We ran optB88-vdW on cubic Fe₂TiO₄ (Fd3̄m) and found that its magnetization M is 1.14 Bohr magnetons per atom. As measured, Fe2TiO4 (Fd-3m) has a saturation moment per atom of 0.029 μB (ulvöspinel, in a saturating field, approximate; weak net moment of a nominal antiferromagnet).
When ZrNbC2 (P4/mmm) is calculated with LDA+SOC, the DOS within ~0.2 eV of EF is 0.321 states/eV per atom and the average band velocity magnitude at EF is 6.596 10⁵ m/s.
When trigonal InAl₃PAs₃ (P3m1) is calculated with AM05, the average volume per atom is 23.8 Å^3/atom.
When monoclinic Rb₂BaZn₂S₄ (C2/m) is calculated with HSE06, the calculated Eg is 3.14 eV.